Calculated properties

Formula, Space group, System, Method, Remark, Result
isolated Al⁰–Cl⁰ atom pair, -, "lowest electronic state found, positive if the Cl end is positive", scalar-relativistic r²SCAN, -, electric dipole moment μ(r = 0.9 Å) 2.67 D; electric dipole moment μ(r = 1 Å) 2.67 D; electric dipole moment μ(r = 1.1 Å) 2.62 D; electric dipole moment μ(r = 1.2 Å) 2.57 D; electric dipole moment μ(r = 1.3 Å) 2.47 D; electric dipole moment μ(r = 1.4 Å) 2.29 D
Al3Sc (scandium trialuminide), Pm-3m, "hydrogen in an interstitial position, most stable site, H taken from H2 gas", r²SCAN+rVV10 on rescaled r²SCAN geometries, not checked against measurements, solution energy without ZPE correction 0.68 eV; solution energy E_sol with r²SCAN ZPE 0.72 eV
gaseous GaH3(NHMe2), -, name: (dimethylamine)trihydridogallium, ωB97M-V//ωB97X-D3(BJ), -, H 1s weight in the hole orbital created by vertical ionization 67 %; Ga 4p weight in the hole orbital created by vertical ionization 28 %; residual weight of the vertically ionized orbital after projecting out the occupied free-atom shells 4 %; RMS radius of the orbital vacated by vertical ionization 1.7 angstrom
gas-phase dissociation AlF3(PMe3) → AlF3 + PMe3, -, -, PBE0-D3(BJ)//ωB97X-D3(BJ), not checked against measurements, energy required to break the bond at T = 0 K 1.63 eV
gaseous SiF3(NMe2), -, name: (dimethylamino)trifluorosilane, r²SCAN-D4//ωB97X-D3(BJ), not checked against measurements, VIE 9.25 eV; adiabatic ionization energy 8.66 eV
wurtzite AlN, P63mc, Gd on Al's site, r2SCAN, -, number of unpaired spins in the +1 charge state (4f electrons not counted) 1; number of unpaired spins in the 0 charge state (4f electrons not counted) 0.0
pristine (110) facet of W, -, "ordered monolayer of the alkyne C20H38 (R-C≡CH → RCC* + ½ H2, R = octadecyl)", optB88-vdW on rev-vdW-DF2 geometries, this kind of calculation missed its lab check, "grafting density σ with minimum energy per molecule (σ = 3.54, 4.04 or 4.72) 3.54 molecules/nm²"
wurtzite AlN with Be on 16.7% of the cation sites and Ge on 16.7% of the cation sites, -, "stress-free, one quasi-random Al32Be8Ge8N48 cell", r2SCAN, -, longitudinal acoustic velocity along c (open circuit) 10.32 km s⁻¹
the reaction Ir(hfac)(CO)* → Ir(hfac)* + CO* on Ir(111), -, hfac: hexafluoroacetylacetonate, harmonic transition-state theory on optB88-vdW//rev-vdW-DF2, the same calculation in rev-vdW-DF2 missed its lab check on barriers, log10 of the forward rate constant in s⁻¹ at 200 °C 8.5; log10 of the forward rate constant in s⁻¹ at 300 °C 9.4; log10 of the forward rate constant in s⁻¹ at 400 °C 10.0; log10 of the reverse reaction rate per site in s⁻¹ at unit coverages and 300 °C 7.8
amorphous In-Ga-Zn-O (In:Ga:Zn = 2:1:3), -, "Zn atom (bonded to 5 O; 3.73 Å from the defect) at an O vacancy holding one H (charge -1; as H on metal; the missing O was bonded to 1 In, 2 Ga and 1 Zn; nearest metals Ga at 1.3 Å, In at 1.7 Å, Zn at 2.7 Å, Ga at 3.1 Å and Zn at 3.3 Å)", HSE06 on r²SCAN geometries, "such values missed their lab check; a learned potential made the glass; metals trap two of the electrons, and in HSE06 such forms are almost never as stable as charge +1", ⁶⁷Zn quadrupole coupling constant (C_Q) 15.1 MHz
"B-doped Si (Fd-3m, 3.9×10²⁰ cm⁻³, 0.781 at.% substitutional B)", -, "periodic array of neutral dopants, at the undoped r2SCAN lattice, no spin-orbit coupling", HSE06 on r²SCAN geometries, not checked against measurements, Fermi energy below the valence band edge for jellium doping of the pure host to the same hole density 0.165 eV
solid Al(C3H9As)Br3 (C3H9As has SMILES C[As](C)C), -, "molecular crystal, space group P21/m, 2 formula units per primitive cell, hypothetical packing copied from the Ga analogue", rev-vdW-DF2, -, ρ 2.469 g/cm³; lattice parameter along the unique axis 10.651 angstrom; lowest non-acoustic phonon frequency at the Gamma point 25 cm^-1